Simulation summary

Compound	System	Theory	Result
In-doped layered hexagonal ZnO with charge-compensating cation vacancies (In on 12.5%, vacancies on 6.25% of cation sites), layers held flat	stress-free, one quasi-random Zn39In6O48 cell	r2SCAN+rVV10	ECN(Zn) 4.2; mean bond distance of Zn to its bonded neighbours 2.013 Å; ECN(In) 4.6; mean bond distance of In to its bonded neighbours 2.091 Å; ECN(O) 4.0; mean bond distance of O to its bonded neighbours 2.024 Å
zinc-blende-type Zn₀.₆₇Mg₀.₃₃O alloyed with Sn, with cation-site fractions of 4.17% Sn and 4.17% compensating vacancies	stress-free, one quasi-random Zn28Mg16Sn2O48 cell	r2SCAN+rVV10	ECN(Zn) 3.9; mean bond distance of Zn to its bonded neighbours 1.964 Å; ECN(Mg) 3.9; mean bond distance of Mg to its bonded neighbours 1.956 Å; ECN(Sn) 3.9; mean bond distance of Sn to its bonded neighbours 1.969 Å